Computed values

HgCdC<sub>4</sub>N<sub>4</sub>Se<sub>4</sub> (space group P1, triclinic), sulfur dopant on a selenium site, 1 out of 8; r2SCAN meta-GGA; calculated widest gap near the Fermi level: 2.606 eV; calculated gap between filled and empty levels: 2.606 eV